First-principles data

[DFT (r2SCAN)] ZnCdS2 (space group Cm): ΔE_f = -0.88 eV/atom
[PBEsol+D3(BJ)] Ga₂AlAsSb₂ (space group Cmc2₁, No. 36): ΔE_f = -0.11 eV/atom
[DFT (PBEsol)] Ba₄ZrO₆ (space group R3̄c, No. 167): ΔE_f = -2.92 eV/atom
[DFT (LDA)] Li₆VBr₂Cl₆ (space group Fm3̄m, No. 225): ΔE_f = -1.80 eV/atom
[PBE+D3(BJ)] GeSiS₃O (space group P1, No. 1) (remark: doubtful: it includes the strain energy of another functional's geometry): ΔE_f = -0.92 eV/atom
[DFT (r2SCAN)] InGa₃Sb₄ (space group Pmm2, No. 25): ΔE_f = -0.22 eV/atom
[DFT (r2SCAN)] Li5In4 (space group P-3m1) (remark: doubtful: it includes the strain energy of another functional's geometry): ΔE_f = -0.38 eV/atom
[PBE+D3] InAl₄P₅ (space group R3m, No. 160) (remark: doubtful: it includes the strain energy of another functional's geometry): ΔE_f = -0.54 eV/atom